Computed values

At the MACE-MPA-0 (machine-learned potential) level, Zr4AlC2Sb [P-6m2] shows a formation energy from the elements of -0.8 eV atom⁻¹. At the r²SCAN0+SOC level, ordered Sn₀.₁₂₅Ge₀.₂₅Si₀.₆₂₅ [#25] shows an average volume per atom of 22 Å³/atom.